compound; symmetry; case; method; result; experiment
MnCo; Pmma; -; r2SCAN meta-GGA; "cell length a 3.891 angstrom; b lattice parameter 2.413 angstrom; lattice constant c 4.287 angstrom; crystal density 9.397 g/cc; avg. NN distance rNN 2.393 angstrom; d_min(Co–first shell) 2.395 angstrom"; -
β-WB; Cmcm; +0.5% uniaxial strain along [001]; r2SCAN meta-GGA; "cell length a 3.159 angstrom; b lattice parameter 8.443 angstrom; lattice constant c 3.110 angstrom; crystal density 15.59 g/cc; avg. NN distance rNN 2.097 angstrom; d_min(W–first shell) 2.325 angstrom"; "WB (oC8, Cmcm): a = 3.19 Å (on the paper's own axes); unstrained WB (β, Cmcm): density = 16 g/cm³"